Computed values

Ba2ZrPbO6 (space group P4/mmm), 1 + 1 superlattice by DFT-PBE (remark: doubtful: the gap is so narrow that the bands may be inverted) -> CBM effective mass 0.18 m0